At the phonons alone in r²SCAN, at 300 K level, YPdZn (Pnma, No. 62) shows a r2SCAN electron mean free path at 300 K, including any spin-orbit correction of 6.6 nm and a ρ_ph(300 K) of 27.43 μΩ·cm. At the phonons alone in r²SCAN, at 300 K level, Heusler ScCu2In (Fm-3m, No. 225) shows a r2SCAN electron mean free path at 300 K, including any spin-orbit correction of 10.3 nm and a resistivity due to phonon scattering at 300 K, calculated with the r2SCAN functional and any correction for spin-orbit interaction of 14.18 μΩ·cm. At the phonons alone in r²SCAN, at 300 K level, Ti4Zn2N (Fd-3m) shows a r2SCAN electron mean free path at 300 K, including any spin-orbit correction of 2.9 nm and a resistivity due to phonon scattering at 300 K, calculated with the r2SCAN functional and any correction for spin-orbit interaction of 165.53 μΩ·cm. At the phonons alone in r²SCAN, at 300 K level, SrMg2Pd (Cmcm, No. 63) shows a r2SCAN electron mean free path at 300 K, including any spin-orbit correction of 11.1 nm and a resistivity due to phonon scattering at 300 K, calculated with the r2SCAN functional and any correction for spin-orbit interaction of 16.76 μΩ·cm. At the the Boltzmann equation for a metal (on r²SCAN's electron-phonon coupling, with PBEsol's spin-orbit correction) level, Sr2PtZn3 (Fmmm, No. 69) shows a r2SCAN electron mean free path at 300 K, including any spin-orbit correction of 8.0 nm, a resistivity due to phonon scattering at 300 K, calculated with the r2SCAN functional and any correction for spin-orbit interaction of 23.70 μΩ·cm, a line resistivity at 8 nm linewidth and 300 K (square cross-section, r2SCAN with any spin-orbit coupling correction) of 30.6 μΩ·cm, a τ_Drude (300 K, r2SCAN, SOC-corrected where applicable) of 11.3 fs, a ratio of the largest to the smallest principal resistivity of 3.00 and a phonon-limited electrical resistivity at 300 K in the lowest-resistivity direction of 18.02 μΩ·cm. According to the Boltzmann equation for a metal (on r²SCAN's electron-phonon coupling, with PBEsol's spin-orbit correction), ordered TiSn0.5Si1.5 (Pmmn, No. 59) has a r2SCAN electron mean free path at 300 K, including any spin-orbit correction of 9.7 nm, a resistivity due to phonon scattering at 300 K, calculated with the r2SCAN functional and any correction for spin-orbit interaction of 34.48 μΩ·cm, a line resistivity at 8 nm linewidth and 300 K (square cross-section, r2SCAN with any spin-orbit coupling correction) of 46.4 μΩ·cm, a τ_Drude (300 K, r2SCAN, SOC-corrected where applicable) of 22.3 fs, a ratio of the largest to the smallest principal resistivity of 4.62 and a phonon-limited electrical resistivity at 300 K in the lowest-resistivity direction of 22.89 μΩ·cm. At the the Boltzmann equation for a metal (on r²SCAN's electron-phonon coupling, with PBEsol's spin-orbit correction) level, TiTc2Sb (Fm-3m, No. 225) shows a r2SCAN electron mean free path at 300 K, including any spin-orbit correction of 10.9 nm, a ρ_ph(300 K) of 11.97 μΩ·cm, a line resistivity at 8 nm linewidth and 300 K (square cross-section, r2SCAN with any spin-orbit coupling correction) of 22.8 μΩ·cm, a τ_Drude (300 K, r2SCAN, SOC-corrected where applicable) of 22.8 fs, a ρ_max/ρ_min over directions (r2SCAN, SOC-corrected where applicable) of 1.00 and a r2SCAN electron-phonon resistivity at 300 K in the lowest-resistivity direction, including any SOC correction of 11.97 μΩ·cm. At the the Boltzmann equation for a metal (on r²SCAN's electron-phonon coupling, with PBEsol's spin-orbit correction) level, Hf6ON2 (P-31m, No. 162) shows a r2SCAN electron mean free path at 300 K, including any spin-orbit correction of 2.0 nm, a resistivity due to phonon scattering at 300 K, calculated with the r2SCAN functional and any correction for spin-orbit interaction of 132.59 μΩ·cm, a line resistivity at 8 nm linewidth and 300 K (square cross-section, r2SCAN with any spin-orbit coupling correction) of 164.4 μΩ·cm, a τ_Drude (300 K, r2SCAN, SOC-corrected where applicable) of 6.8 fs, a ρ_max/ρ_min over directions (r2SCAN, SOC-corrected where applicable) of 1.16 and a r2SCAN electron-phonon resistivity at 300 K in the lowest-resistivity direction, including any SOC correction of 126.58 μΩ·cm. At the phonons alone in r²SCAN, at 300 K level, Ba2Pd3 (Cmce, No. 64) shows a r2SCAN electron mean free path at 300 K, including any spin-orbit correction of 17.3 nm and a resistivity due to phonon scattering at 300 K, calculated with the r2SCAN functional and any correction for spin-orbit interaction of 32.62 μΩ·cm. At the phonons alone in r²SCAN, at 300 K level, La2Pd3Si (Pmm2, No. 25) shows a r2SCAN electron mean free path at 300 K, including any spin-orbit correction of 3.6 nm and a ρ_ph(300 K) of 67.77 μΩ·cm. At the phonons alone in r²SCAN, at 300 K level, V2PdN (P63/mmc) shows a r2SCAN electron mean free path at 300 K, including any spin-orbit correction of 4.8 nm and a ρ_ph(300 K) of 21.23 μΩ·cm. At the phonons alone in r²SCAN, at 300 K level, Ti5Al2C2N (R-3m, No. 166) shows a r2SCAN electron mean free path at 300 K, including any spin-orbit correction of 8.7 nm and a resistivity due to phonon scattering at 300 K, calculated with the r2SCAN functional and any correction for spin-orbit interaction of 28.64 μΩ·cm. At the phonons alone in r²SCAN, at 300 K level, Ti3ZnO (Cmcm) shows a r2SCAN electron mean free path at 300 K, including any spin-orbit correction of 3.2 nm and a ρ_ph(300 K) of 44.98 μΩ·cm. At the the Boltzmann equation for a metal (on r²SCAN's electron-phonon coupling, with PBEsol's spin-orbit correction) level, SrMg2Au4 (I4/mmm, No. 139) shows a r2SCAN electron mean free path at 300 K, including any spin-orbit correction of 16.9 nm, a resistivity due to phonon scattering at 300 K, calculated with the r2SCAN functional and any correction for spin-orbit interaction of 13.03 μΩ·cm, a line resistivity at 8 nm linewidth and 300 K (square cross-section, r2SCAN with any spin-orbit coupling correction) of 33.3 μΩ·cm, an electron mean free time in the Drude model at 300 K of 16.9 fs, a ρ_max/ρ_min over directions (r2SCAN, SOC-corrected where applicable) of 1.50 and a r2SCAN electron-phonon resistivity at 300 K in the lowest-resistivity direction, including any SOC correction of 11.58 μΩ·cm. At the phonons alone in r²SCAN, at 300 K level, Sc3Mg13 (Amm2, No. 38) shows a r2SCAN electron mean free path at 300 K, including any spin-orbit correction of 7.3 nm and a resistivity due to phonon scattering at 300 K, calculated with the r2SCAN functional and any correction for spin-orbit interaction of 32.69 μΩ·cm. At the phonons alone in r²SCAN, at 300 K level, Sc3ZnC (Imma) shows a r2SCAN electron mean free path at 300 K, including any spin-orbit correction of 1.6 nm and a resistivity due to phonon scattering at 300 K, calculated with the r2SCAN functional and any correction for spin-orbit interaction of 182.86 μΩ·cm. At the phonons alone in r²SCAN, at 300 K level, Nb2VC2 (C2/m) shows a r2SCAN electron mean free path at 300 K, including any spin-orbit correction of 6.0 nm and a resistivity due to phonon scattering at 300 K, calculated with the r2SCAN functional and any correction for spin-orbit interaction of 26.31 μΩ·cm. At the phonons alone in r²SCAN, at 300 K level, Ca2Pd6As2P3 (I4/mmm) shows a r2SCAN electron mean free path at 300 K, including any spin-orbit correction of 4.4 nm and a ρ_ph(300 K) of 37.33 μΩ·cm. According to phonons alone in r²SCAN, at 300 K, Zr4InN (P2/m, No. 10) has a r2SCAN electron mean free path at 300 K, including any spin-orbit correction of 3.4 nm and a ρ_ph(300 K) of 85.24 μΩ·cm. According to phonons alone in r²SCAN, at 300 K, Ti3GeO (Cmcm) has a r2SCAN electron mean free path at 300 K, including any spin-orbit correction of 4.7 nm and a ρ_ph(300 K) of 47.33 μΩ·cm. According to phonons alone in r²SCAN, at 300 K, SrMg2Ag4 (I4/mmm, No. 139) has a r2SCAN electron mean free path at 300 K, including any spin-orbit correction of 14.4 nm and a resistivity due to phonon scattering at 300 K, calculated with the r2SCAN functional and any correction for spin-orbit interaction of 11.05 μΩ·cm. According to the Boltzmann equation for a metal (on r²SCAN's electron-phonon coupling, with PBEsol's spin-orbit correction), CoPd2Te2 (Ibam, No. 72) has a r2SCAN electron mean free path at 300 K, including any spin-orbit correction of 12.0 nm, a ρ_ph(300 K) of 22.02 μΩ·cm, a line resistivity at 8 nm linewidth and 300 K (square cross-section, r2SCAN with any spin-orbit coupling correction) of 28.4 μΩ·cm, a τ_Drude (300 K, r2SCAN, SOC-corrected where applicable) of 22.7 fs, a ρ_max/ρ_min over directions (r2SCAN, SOC-corrected where applicable) of 1.50 and a r2SCAN electron-phonon resistivity at 300 K in the lowest-resistivity direction, including any SOC correction of 17.33 μΩ·cm. According to phonons alone in r²SCAN, at 300 K, Zr2GaN (P6_3/mmc, No. 194) has a r2SCAN electron mean free path at 300 K, including any spin-orbit correction of 6.5 nm and a resistivity due to phonon scattering at 300 K, calculated with the r2SCAN functional and any correction for spin-orbit interaction of 29.43 μΩ·cm. At the phonons alone in r²SCAN, at 300 K level, Sr2Al2Si3 (C2/m, No. 12) shows a r2SCAN electron mean free path at 300 K, including any spin-orbit correction of 4.8 nm and a ρ_ph(300 K) of 92.77 μΩ·cm. At the the Boltzmann equation for a metal (on r²SCAN's electron-phonon coupling, with PBEsol's spin-orbit correction) level, TaNbW (Fmm2, No. 42) shows a r2SCAN electron mean free path at 300 K, including any spin-orbit correction of 6.0 nm, a resistivity due to phonon scattering at 300 K, calculated with the r2SCAN functional and any correction for spin-orbit interaction of 11.90 μΩ·cm, a line resistivity at 8 nm linewidth and 300 K (square cross-section, r2SCAN with any spin-orbit coupling correction) of 16.4 μΩ·cm, a τ_Drude (300 K, r2SCAN, SOC-corrected where applicable) of 7.6 fs, a ρ_max/ρ_min over directions (r2SCAN, SOC-corrected where applicable) of 1.31 and a r2SCAN electron-phonon resistivity at 300 K in the lowest-resistivity direction, including any SOC correction of 10.05 μΩ·cm. At the phonons alone in r²SCAN, at 300 K level, Nb6MoRu (I4/mmm, No. 139) shows a r2SCAN electron mean free path at 300 K, including any spin-orbit correction of 10.8 nm and a ρ_ph(300 K) of 7.77 μΩ·cm. At the the Boltzmann equation for a metal (on r²SCAN's electron-phonon coupling, with PBEsol's spin-orbit correction) level, Hf2CoIn (C2/m, No. 12) shows a r2SCAN electron mean free path at 300 K, including any spin-orbit correction of 2.2 nm, a resistivity due to phonon scattering at 300 K, calculated with the r2SCAN functional and any correction for spin-orbit interaction of 79.50 μΩ·cm, a line resistivity at 8 nm linewidth and 300 K (square cross-section, r2SCAN with any spin-orbit coupling correction) of 46.5 μΩ·cm, a τ_Drude (300 K, r2SCAN, SOC-corrected where applicable) of 5.2 fs, a ratio of the largest to the smallest principal resistivity of 5.71 and a phonon-limited electrical resistivity at 300 K in the lowest-resistivity direction of 41.55 μΩ·cm. According to the Boltzmann equation for a metal (on r²SCAN's electron-phonon coupling, with PBEsol's spin-orbit correction), CaPt4In6 (I-42m, No. 121) has a r2SCAN electron mean free path at 300 K, including any spin-orbit correction of 4.4 nm, a ρ_ph(300 K) of 78.65 μΩ·cm, a line resistivity at 8 nm linewidth and 300 K (square cross-section, r2SCAN with any spin-orbit coupling correction) of 105.4 μΩ·cm, a τ_Drude (300 K, r2SCAN, SOC-corrected where applicable) of 11.3 fs, a ρ_max/ρ_min over directions (r2SCAN, SOC-corrected where applicable) of 1.14 and a r2SCAN electron-phonon resistivity at 300 K in the lowest-resistivity direction, including any SOC correction of 72.32 μΩ·cm. At the the Boltzmann equation for a metal (on r²SCAN's electron-phonon coupling, with PBEsol's spin-orbit correction) level, TiTaN (P3m1, No. 156) shows a r2SCAN electron mean free path at 300 K, including any spin-orbit correction of 12.1 nm, a ρ_ph(300 K) of 21.63 μΩ·cm, a line resistivity at 8 nm linewidth and 300 K (square cross-section, r2SCAN with any spin-orbit coupling correction) of 39.9 μΩ·cm, a τ_Drude (300 K, r2SCAN, SOC-corrected where applicable) of 22.0 fs, a ρ_max/ρ_min over directions (r2SCAN, SOC-corrected where applicable) of 1.62 and a r2SCAN electron-phonon resistivity at 300 K in the lowest-resistivity direction, including any SOC correction of 16.11 μΩ·cm. At the phonons alone in r²SCAN, at 300 K level, Ti4NbIn3 (I4/mmm, No. 139) shows a r2SCAN electron mean free path at 300 K, including any spin-orbit correction of 5.6 nm and a ρ_ph(300 K) of 57.12 μΩ·cm. At the phonons alone in r²SCAN, at 300 K level, LiCu (Fd-3m, No. 227) shows a r2SCAN electron mean free path at 300 K, including any spin-orbit correction of 9.2 nm and a resistivity due to phonon scattering at 300 K, calculated with the r2SCAN functional and any correction for spin-orbit interaction of 11.20 μΩ·cm. At the phonons alone in r²SCAN, at 300 K level, ErNi4P2 (P4_2/mnm, No. 136) shows a r2SCAN electron mean free path at 300 K, including any spin-orbit correction of 3.8 nm and a resistivity due to phonon scattering at 300 K, calculated with the r2SCAN functional and any correction for spin-orbit interaction of 47.72 μΩ·cm.